InGaZnO4 (R3m) with Sb on 11.1% of the Zn sites (1.4×10²¹ cm⁻³), crystal with Ga and Zn in separate layers, periodic array of neutral dopants, at the undoped r2SCAN lattice, site symmetry m, no spin-orbit coupling / r2SCAN (remark: the same calculation in HSE06 missed its lab check; another form is close in energy, and other methods may prefer it) / rigid-band blue shift of the absorption edge of the undoped host at the same electron density 1.350 eV / optical effective mass of the undoped host in the rigid-band approximation at the same electron concentration 0.467 m0 / unscreened plasma frequency ħω_p (rigid-band model of the undoped host, same electron density) 2.01 eV
bulk GaSb (F-43m) in which 3.12% of the antimony sites are occupied by sulfur (impurity density 5.5×10²⁰ cm⁻³), neutral dopant repeated periodically, cell clamped at the dopant-free r2SCAN+rVV10 lattice, SO coupling ignored / r2SCAN (remark: the same calculation in HSE06 missed its lab check; the sampled k-points may miss some valleys) / increase in the optical gap ΔEg,opt (undoped host, equal electron density in jellium) 0.587 eV / m*e,opt of the undoped host at matched carrier density with jellium compensation 0.170 m0 / unscreened ωp of the jellium-compensated pristine host at equal electron concentration 2.11 eV
substitutionally In-doped MgZnO2 (Pmc21, 6.25% of Mg sites, 1.3×10²¹ cm⁻³), long-range-ordered alloy, regularly spaced neutral dopants, constrained to the pristine r2SCAN cell, no SO coupling / HSE06 on r2SCAN geometries (remark: this method missed its lab check) / rigid-band blue shift of the absorption edge of the undoped host at the same electron density 1.117 eV / optical effective mass of the undoped host in the rigid-band approximation at the same electron concentration 0.488 m0 / unscreened plasma frequency ħω_p (rigid-band model of the undoped host, same electron density) 1.93 eV
GaAlAs2 (P-4m2) with S on 3.12% of the As sites (6.8×10²⁰ cm⁻³), ordered alloy, periodic array of neutral dopants, at the undoped r2SCAN lattice, no spin-orbit coupling / HSE06 on r2SCAN geometries (remark: this method missed its lab check) / rigid-band blue shift of the absorption edge of the undoped host at the same electron density 0.358 eV / optical effective mass of the undoped host in the rigid-band approximation at the same electron concentration 0.325 m0 / unscreened plasma frequency ħω_p (rigid-band model of the undoped host, same electron density) 1.70 eV
bulk InSb (F-43m) in which 6.25% of the indium sites are occupied by tin (impurity density 9.0×10²⁰ cm⁻³), neutral dopant repeated periodically, cell clamped at the dopant-free r2SCAN+rVV10 lattice, SO coupling ignored / r2SCAN (remark: the same calculation in HSE06 missed its lab check) / rigid-band blue shift of the absorption edge of the undoped host at the same electron density 1.156 eV / optical effective mass of the undoped host in the rigid-band approximation at the same electron concentration 0.205 m0 / unscreened plasma frequency ħω_p (rigid-band model of the undoped host, same electron density) 2.46 eV
InSb (F-43m) with Be on 6.25% of the In sites (9.0×10²⁰ cm⁻³), periodic array of neutral dopants, at the undoped r2SCAN+rVV10 lattice, no spin-orbit coupling / r2SCAN (remark: the same calculation in HSE06 missed its lab check) / absorption-edge blueshift 0.663 eV / m*_opt (holes) 0.413 m0 / unscreened free-carrier plasma energy 1.73 eV
InSb (F-43m) with Si on 3.12% of the In sites (4.5×10²⁰ cm⁻³), periodic array of neutral dopants, at the undoped r2SCAN+rVV10 lattice, no spin-orbit coupling / HSE06 on r2SCAN geometries (remark: this method missed its lab check; the sampled k-points may miss some valleys) / increase in the optical gap ΔEg,opt (undoped host, equal electron density in jellium) 1.028 eV / m*e,opt of the undoped host at matched carrier density with jellium compensation 0.176 m0 / unscreened ωp of the jellium-compensated pristine host at equal electron concentration 1.88 eV
InN (P63mc) with Sn on 2.78% of the In sites (8.9×10²⁰ cm⁻³), periodic array of neutral dopants, at the undoped r2SCAN lattice, no spin-orbit coupling / HSE06 on r2SCAN geometries (remark: this method missed its lab check) / rigid-band blue shift of the absorption edge of the undoped host at the same electron density 1.732 eV / optical effective mass of the undoped host in the rigid-band approximation at the same electron concentration 0.383 m0 / unscreened plasma frequency ħω_p (rigid-band model of the undoped host, same electron density) 1.79 eV
Zn-substituted γ-InSe (R3m, 6.25% Zn on the In site, 1.1×10²¹ cm⁻³), bulk, neutral dopants in a periodic supercell, site with 3 Se and 1 In neighbors below the layer midplane (along z), pristine r2SCAN+rVV10 lattice constants, 3m site symmetry, SOC neglected / LAK on r2SCAN+rVV10 geometries (remark: the same calculation in HSE06 missed its lab check; another form is close in energy, and other methods may prefer it) / rigid-band blue shift of the absorption edge of the undoped host at the same hole density 0.878 eV / hole optical mass from rigid-band filling of the pure host to the same carrier concentration 0.677 m0 / bare plasma frequency ωp of the pristine host under rigid-band p-type doping to the same carrier density 1.47 eV
bulk InSb (F-43m) in which 1.56% of the antimony sites are occupied by carbon (impurity density 2.3×10²⁰ cm⁻³), neutral dopant repeated periodically, cell clamped at the dopant-free r2SCAN+rVV10 lattice, SO coupling ignored / LAK on r2SCAN geometries (remark: the same calculation in HSE06 missed its lab check) / rigid-band blue shift of the absorption edge of the undoped host at the same hole density 0.270 eV / hole optical mass from rigid-band filling of the pure host to the same carrier concentration 0.371 m0 / bare plasma frequency ωp of the pristine host under rigid-band p-type doping to the same carrier density 0.916 eV
cubic ZnS (F-43m) doped with Al on 6.25% of the Zn sites (1.6×10²¹ cm⁻³), periodic charge-neutral doping, pristine r2SCAN lattice constants, SOC not included / r2SCAN (remark: the same calculation in HSE06 missed its lab check; the sampled k-points may miss some valleys) / increase in the optical gap ΔEg,opt (undoped host, equal electron density in jellium) 1.297 eV / m*e,opt of the undoped host at matched carrier density with jellium compensation 0.504 m0 / unscreened ωp of the jellium-compensated pristine host at equal electron concentration 2.09 eV
substitutionally Al-doped MgZnO2 (Pmc21, 12.5% of Mg sites, 2.6×10²¹ cm⁻³), long-range-ordered alloy, regularly spaced neutral dopants, constrained to the pristine r2SCAN cell, no SO coupling / LAK on r2SCAN geometries (remark: the same calculation in HSE06 missed its lab check) / rigid-band blue shift of the absorption edge of the undoped host at the same electron density 1.577 eV / optical effective mass of the undoped host in the rigid-band approximation at the same electron concentration 0.596 m0 / unscreened plasma frequency ħω_p (rigid-band model of the undoped host, same electron density) 2.47 eV